Co3PdNi6(0 1 0) surface (#11), 5.2 Å film | r2SCAN | work function φ: 4.73 eV
Hf3TiP4(11-20) surface (#156), 3.6 Å film | HSE06 | work function φ: 4.61 eV
NbMoS2Se2 (#12), ultrathin sheet, 2 layers | vdW-DF-cx (remark: doubtful) | work function φ: 5.97 eV
Co4Ni3 (P63/m), (0001) surface, 5.9 Å film | HSE06 (remark: doubtful) | work function φ: 4.15 eV
CaIn2Ga2 (I4/mmm), (100) surface, 9.1 Å film | mTASK | work function φ: 3.68 eV
Cu8In(1 0 0) surface (#139), 7.8 Å film | r2SCAN (remark: doubtful) | work function φ: 4.48 eV
Ge2SnTe4(1 1 0) surface (#12), 11.6 Å film | r²SCAN+SOC | work function φ: 4.83 eV
RhPt2Al3(1 1 0) surface (#123), 4.1 Å film | PBEsol | work function φ: 4.98 eV
NpSe3 (#11), ultrathin sheet, 1 layer | PBEsol+D4 | work function φ: 5.37 eV
Cs2TaBr6(0001) surface (#164), 6.3 Å film | MS0 | work function φ: 3.37 eV
FeIr2Ni8(1 1 0) surface (#12), 6.8 Å film | r2SCAN (remark: doubtful) | work function φ: 4.70 eV
La2Pt3PdSn2 (P3m1), (11-20) surface, 11.5 Å film | HSE06 | work function φ: 3.71 eV
SrMg5In2(0 1 0) surface (#71), 4.3 Å film | r²SCAN+D3(BJ) | work function φ: 3.25 eV
CaPtSi(0 1 0) surface (#14), 11.5 Å film | r2SCAN | work function φ: 3.47 eV
Pb2RuBiO6, thin (001)-oriented layer, about 8 Å thick (on the ordered crystal's own axes), with Sn for the outermost Pb | LDA | work function φ: 4.97 eV
BaMgAg(1 0 0) surface (#139), 11.8 Å film | PBEsol+D3(BJ) | work function φ: 2.91 eV
Ta4PtNi(1 0 1) surface (#124), 7.8 Å film | HSE06 | work function φ: 4.38 eV
CaIr2GaSi(1 0 0) surface (#129), 6.2 Å film | r2SCAN | work function φ: 4.28 eV
HfAuCuZn(1 1 0) surface (#216), 6.7 Å film | LDA | work function φ: 4.21 eV
A15 elemental iron(0 0 1) surface, 9.4 Å film | r²SCAN+rVV10 | work function φ: 3.85 eV [lab value: Fe (Im-3m): work function = 4.4 eV ((001) face, approximate value)]
Nb2Cu(1 0 1) surface (#140), 3.8 Å film | HSE06 | work function φ: 4.03 eV
MgLa2Zn(1 1 0) surface (#225), 10.7 Å film | r2SCAN | work function φ: 3.01 eV
Pt2ZnGa2, (100) film, about 14 Å thick (on the ordered crystal's own axes), with Al for the outermost Ga | PBEsol | work function φ: 4.82 eV
Sc4PdCu2Ga (R-3m), (10-10) surface, 5.3 Å film | PBEsol | work function φ: 3.49 eV
PtGeTe(1 0 0) surface (#29), 12.5 Å film | LDA | work function φ: 4.96 eV
Zr2PdGa(1 1 0) surface (#123), 10.7 Å film | HSE06 | work function φ: 3.80 eV
PtPdTe3S, Ni_{Pt} defect in a sheet, 1 in 4 | SCAN+rVV10 (remark: doubtful) | work function φ: 4.49 eV
Fe2Ge, thin (10-10)-oriented layer, about 11 Å thick, with Co for the outermost Fe | HSE06 (remark: doubtful) | work function φ: 4.47 eV
TiNi2Cu (Pmmn), (001) surface, 8.7 Å film | LDA | work function φ: 4.42 eV
TiV2Mo(1 1 0) surface (#225), 8.6 Å film | v2-sregTM | work function φ: 4.63 eV
Au3GaSn(0 1 0) surface (#11), 4.2 Å film | r2SCAN | work function φ: 4.48 eV
platinum dialuminide, thin (311)-oriented layer, about 7 Å thick | WC | work function φ: 4.33 eV